Th2(CN2)N2 in P-3m1, (10-11) surface by r2SCAN (remark: on (10−11), C next to Th, H to N and Th) → barrier to splitting gaseous CH4 in r2SCAN 0.94 eV, barrier to splitting adsorbed CH4 in r2SCAN 1.11 eV, transition-state energy for splitting CH4 in r2SCAN 0.94 eV
Nb2HgZn5(001) slab in P4/mmm by r2SCAN (remark: on the NbHg side of (001), next to Nb) → barrier to splitting gaseous CH4 in r2SCAN 0.48 eV, barrier to splitting adsorbed CH4 in r2SCAN 0.67 eV, transition-state energy for splitting CH4 in r2SCAN 0.48 eV, energy of CH4's fragments side by side in r2SCAN -0.13 eV
Pd3Te2(10-11) slab in R32 by r2SCAN (remark: on (10−11), next to Pd) → barrier to splitting gaseous CH4 in r2SCAN 1.7 eV, barrier to splitting adsorbed CH4 in r2SCAN 1.78 eV, transition-state energy for splitting CH4 in r2SCAN 1.70 eV, energy of CH4's fragments side by side in r2SCAN 1.46 eV
ScTaIr2SnTe in P-4m2, (112) surface by r2SCAN (remark: on (112), C next to Ir and Sc, H to Ir) → barrier to splitting gaseous CH4 in r2SCAN 0.19 eV, barrier to splitting adsorbed CH4 in r2SCAN 0.48 eV, transition-state energy for splitting CH4 in r2SCAN 0.19 eV, energy of CH4's fragments side by side in r2SCAN -0.64 eV
tetragonal strontium titanate(100) slab in I4/mcm by r2SCAN (remark: on (100), C next to Ti, H to O and Ti) → barrier to splitting gaseous CH4 in r2SCAN 1.2 eV, transition-state energy for splitting CH4 in r2SCAN 1.20 eV
InNb5Te3(001) slab in Cm by r2SCAN (remark: on the second side of (001), next to Nb) → barrier to splitting gaseous CH4 in r2SCAN 0.98 eV, barrier to splitting adsorbed CH4 in r2SCAN 1.10 eV, transition-state energy for splitting CH4 in r2SCAN 0.98 eV
thorium monosilicide(010) slab in Cmcm by r2SCAN (remark: on (010), C next to Th, H to Si and Th) → barrier to splitting gaseous CH4 in r2SCAN 0.80 eV, barrier to splitting adsorbed CH4 in r2SCAN 0.89 eV, transition-state energy for splitting CH4 in r2SCAN 0.80 eV
Y3Zr2Sn3(11-20) slab in P6_3/mcm by r2SCAN (remark: on the Sn side of (11−20), next to Zr) → barrier to splitting gaseous CH4 in r2SCAN 0.10 eV, barrier to splitting adsorbed CH4 in r2SCAN 0.50 eV, transition-state energy for splitting CH4 in r2SCAN 0.10 eV
La3BeAlO7(11-20) slab in P6_3 by r2SCAN (remark: on (11−20), C next to La, H to La and O) → barrier to splitting gaseous CH4 in r2SCAN 0.74 eV, barrier to splitting adsorbed CH4 in r2SCAN 0.98 eV, transition-state energy for splitting CH4 in r2SCAN 0.74 eV
Sr2IrVO6(001) slab in I4/m by r2SCAN (remark: on (001), C next to Sr, H to O and Sr) → barrier to splitting gaseous CH4 in r2SCAN 0.50 eV, barrier to splitting adsorbed CH4 in r2SCAN 0.78 eV, transition-state energy for splitting CH4 in r2SCAN 0.50 eV
Sr2Ga in Pnma, (100) surface by r2SCAN (remark: on the first side of (100), C next to Sr, H to Ga and Sr) → barrier to splitting gaseous CH4 in r2SCAN 0.99 eV, barrier to splitting adsorbed CH4 in r2SCAN 1.08 eV, transition-state energy for splitting CH4 in r2SCAN 0.99 eV, energy of CH4's fragments side by side in r2SCAN -0.30 eV
Sr4TiO6(01-12) slab in R-3c by r2SCAN (remark: on (01−12), C next to Sr, H to O and Sr) → barrier to splitting gaseous CH4 in r2SCAN 0.18 eV, barrier to splitting adsorbed CH4 in r2SCAN 0.41 eV, transition-state energy for splitting CH4 in r2SCAN 0.18 eV
La7Nb(111) slab in Fm-3m by r2SCAN (remark: on the La3Nb side of (111), next to La) → barrier to splitting gaseous CH4 in r2SCAN 0.63 eV, barrier to splitting adsorbed CH4 in r2SCAN 0.74 eV, transition-state energy for splitting CH4 in r2SCAN 0.63 eV
Mg4CrRhV6O16(10-11) slab in R-3m by r2SCAN (remark: on (10−11), with the saddle 0.34 eV below the gas) → barrier to splitting gaseous CH4 in r2SCAN 0.00 eV
Zn2Ti3O8(100) slab in P4_332 by r2SCAN (remark: on (100), C next to Zn, H to O and Zn) → barrier to splitting gaseous CH4 in r2SCAN 1.11 eV, barrier to splitting adsorbed CH4 in r2SCAN 1.28 eV, transition-state energy for splitting CH4 in r2SCAN 1.11 eV
Ca2PtCuAs2(10-12) slab in P-6m2 by r2SCAN (remark: on the PtAs side of (10−12), C next to Ca and Pt, H to Pt) → barrier to splitting gaseous CH4 in r2SCAN 0.68 eV, barrier to splitting adsorbed CH4 in r2SCAN 0.83 eV, transition-state energy for splitting CH4 in r2SCAN 0.68 eV, energy of CH4's fragments side by side in r2SCAN -0.36 eV